We ran an independent-particle absorption spectrum (r2SCAN, shifted to HSE06's gap) on Cu6NaRbS4 (P-1, no. 2) (gap: HSE06, wavelength: 589, thickness: 500) and found that its calculated energy of the absorption threshold above the fundamental gap is 0.09 eV, its index of refraction n for 589 nm light is 2.94 and its Δn(589 nm) is 0.154.

We ran GGA-PBE on In7GeIrO8 (F-43m, no. 216) and found that its density ρ is 7.28 g/cm^3, its decomposition energy (negative if stable) is -39 meV per atom and its atomisation energy per atom is 4.38 eV per atom.